Simulation summary

orthorhombic BiPbLa2(001) surface (space group #59) | RPBE (remark: on the La side of (001), next to La) | final-state energy EFS for N2 dissociation (adjacent fragments, RPBE) -0.84 eV
monoclinic AlCo2Pr2(11-1) surface (space group #15) | RPBE (remark: on (11−1), nearest to Al and Co) | final-state energy EFS for N2 dissociation (adjacent fragments, RPBE) -0.98 eV
orthorhombic Ru2Er3Ge2Si(010) surface (space group #63) | RPBE (remark: on (010), nearest to Si) | final-state energy EFS for N2 dissociation (adjacent fragments, RPBE) -2.73 eV
monoclinic Ga3CuNi2Y6Lu6Ge6(001) surface (space group #11) | RPBE (remark: on (001), next to Cu, Lu and Y) | final-state energy EFS for N2 dissociation (adjacent fragments, RPBE) -1.73 eV
orthorhombic CoErSi(101) surface (space group #62) | RPBE (remark: on (101), next to Co, Er and Si) | final-state energy EFS for N2 dissociation (adjacent fragments, RPBE) -0.85 eV
Zr4Tc7Ge6 (space group Im-3m), (110) surface | RPBE (remark: on the Tc side of (110), next to Tc and Zr) | final-state energy EFS for N2 dissociation (adjacent fragments, RPBE) -0.71 eV
CaMg4Zn (space group P-6m2), (10-10) surface | RPBE (remark: on the CaMg side of (10−10), next to Ca, Mg and Zn) | final-state energy EFS for N2 dissociation (adjacent fragments, RPBE) -1.12 eV
La4Bi3Te (space group I4/mmm), (001) surface | RPBE (remark: on the LaBi side of (001), next to Bi and La) | final-state energy EFS for N2 dissociation (adjacent fragments, RPBE) 0.46 eV